Simulation summary

PET-MAD-S 1.6+D3(BJ) (machine-learned potential) predicts that monoclinic Bi₆S₂Te₇ [C2/m] (-4.5% biaxial strain in the (100) plane, other dimensions held) has an energy relative to the unstrained cell of 39.47 meV/atom and a mean in-plane stress, positive in tension of -4.988 GPa.
WC gives trigonal CdBe₇S₅Se₃ [P3m1] a mean electron mass of 0.50 electron masses.
HSE06 gives rhombohedral RhRu₆ [R3̄m] a calculated band gap of 0.0 eV.
LDA predicts that beta-Co has a net moment of 1.5 μB per atom. In experiments on it, the saturation moment per atom is 1.7 μB (close-packed cubic).
MN12-SX predicts that triclinic C₇H₅Br₂NO₂ [P1̄] (-3% uniaxial strain along [001]) has a calculated smallest direct gap of 3.796 eV.
HSE06 predicts that tetragonal MgBeSi₂As₄ [I4̄] (-2% biaxial strain in the (001) plane) (remark: doubtful) has a mean electron mass of 0.31 electron masses.
BEEF-vdW gives cubic Cu₃IrCd₈ [Pm3̄m] a Poisson's ratio (Hill average) of 0.445, a longitudinal speed of sound in a polycrystal of 2.684 km/s, a transverse speed of sound in a polycrystal of 0.847 km/s and an elastic Debye temperature of 102.0 K.
r2SCAN predicts that trigonal BaPb₂Te₃ [P3̄m1] has an elastic Debye temperature of 175.3 K.
rSCAN gives monoclinic SnZrSe₂Te₂ [Cm] (-3.6% biaxial strain in the (100) plane) a calculated band gap of 0.0 eV.
r2SCAN gives cubic Sr₄Ga₆O₁₂S [I4̄3m] (+2.25% biaxial strain in the (001) plane, other dimensions held) a calculated smallest direct gap of 2.753 eV.
PBEsol predicts that hexagonal Hf₃Zr₃FeBi₂ [P6̄2m] has a volume of 21 Å³ per atom.
r2SCAN gives tetragonal Cu₈Ru [I4/mmm] an energy of formation of 0.1 eV per atom.
PBEsol gives tetragonal Pb₃Ti₂O₅F₄ [I4/mmm] (at 4 GPa) a volume of 12 Å³ per atom.
PBEsol predicts that monoclinic MgAgCl₃ [P2₁/m] has a lowest optical phonon at the zone centre (negative if imaginary) of 19.26 cm⁻¹.
PET-OMat-S (machine-learned potential) predicts that rhombohedral Sc₈Si₄TeSe₃ [R3̄m] has an energy of formation of -1.1 eV per atom.
PET-OMat-S (machine-learned potential) gives monoclinic Al₄AsP₃S₈Se₈ [C2] an energy of formation of -0.4 eV per atom.
SevenNet-l3i5 (machine-learned potential) gives rhombohedral Al₇As₃Sb₄ [R3m] an energy of formation of -0.3 eV per atom.
SevenNet-l3i5 (machine-learned potential) gives rhombohedral Ge₅SSe₃Te [R3m] (R3m order with 21% unlike pairs) an energy relative to the R3m order with 29% unlike pairs of -0.050 meV/atom.
HSE06 predicts that rhombohedral TlInF₆ [R3̄] (remark: doubtful: it relaxed to a cell whose proportions differ from the given one's by over 8%) has an energy of formation of -2.3 eV per atom.
r2SCAN predicts that tetragonal ordered Ta₀.₇₅Nb₀.₂₅Ru [I4/mmm] (+0.8% uniaxial strain along [110]) has a volume of 16 Å³ per atom.
PBEsol predicts that orthorhombic TiWPt₂Al₄ [Pmm2] (-3% biaxial strain in the (001) plane) has a volume of 15 Å³ per atom.
r2SCAN+rVV10 gives tetragonal Hf₄CP [I4₁md] a density of states within about 0.4 eV of the Fermi level of 0.421 states/eV per atom.
PET-OMat-S (machine-learned potential) predicts that monoclinic ordered Sc₂Te₀.₅Se₂.₅ [C2] (+2.4% uniaxial strain along [100]) has an energy relative to the unstrained cell of 2.682 meV/atom and a uniaxial stress, positive in tension of 1.463 GPa.
r2SCAN+D3(BJ) gives C6H6O7 [P212121] (at 1 GPa) (remark: doubtful) a mean electron mass of 5.15 electron masses.